Computed values

HSE06 predicts that Sn on Si's site next to interstitial H in diamond cubic Si (Fd-3m) (charge 0, spin 1/2, about C3v symmetry, nucleus: Si with 1 H at 1.56 Å, 3 Si at 2.34 to 2.35 Å and 1 Sn at 2.83 Å, 2.83 Å from the atom with the most spin) (remark: this charge is never the stable one; sensitive to the k-mesh) has a Voronoi spin population of the atom of 0.072 electrons, a spin-up minus spin-down s occupation in the atom's PAW sphere of -0.001 electrons, an atomic p spin population ρp (PAW sphere) of -0.009 electrons and a d-orbital spin population in the atom's PAW sphere of 0.022 electrons.